Within r2SCAN+U, cobaltous oxide (CoO) [P4₂/mnm, no. 136] is found to have a degree of spin polarisation of a current flowing in the best direction of 0.0 %, a maximal altermagnetic spin-splitting energy of 0.00 eV, a mean altermagnetic band splitting of 0.000 eV and an E(lowest non-altermagnetic order) − E(lowest altermagnetic order) of -16.1 meV per magnetic atom. Within DFT-r2SCAN, Ba4Zn2Fe2O9 [C2] is found to have a net spin moment of 0.00 μB/atom. Within DFT-PBE, VCo [P4/mmm, no. 123] is found to have a site magnetic moment (max.) of 0.23 μB, a saturation magnetization of 0.00 T, a magnitude of the spin polarization at the Fermi level of 0.0 % and a lowest energy among non-FM spin configurations, referenced to FM of -1 meV per magnetic atom. Within r2SCAN linear response, Rb3MgPd2F9 [P4/mmm] is found to have a linear-response magnon bandwidth W of 329 meV, a θCW (linear response) of -944 K and a magnon velocity from linear response of 135.5 km s⁻¹.